DFT results

## ScInN2 (C2/m, No. 12)
PBE results
calculated minimum direct band gap: 1.424 eV

## LiMgAlF6 (P312, No. 149)
GW (G₀W₀@PBEsol) results
calculated minimum direct band gap: 12.25 eV

## GeSi7 (P-43m, No. 215)
r2SCAN results
calculated minimum direct band gap: 0.590 eV

## Pb2MgMoO6 (I4/m, No. 87), -3% biaxial (001) strain at constant perpendicular cell length
PBE results
calculated minimum direct band gap: 2.082 eV

## Al7P4As3 (Cm)
r2SCAN results
calculated minimum direct band gap: 2.077 eV

## B2AlN3 (I-4m2, No. 119)
PBEsol0 results
calculated minimum direct band gap: 5.624 eV

## Ba2ZrTiO6 (Fm-3m, No. 225)
revTPSS results
calculated minimum direct band gap: 2.381 eV

## In2ScBN4 (Cm, No. 8)
PBEsol results
calculated minimum direct band gap: 0.654 eV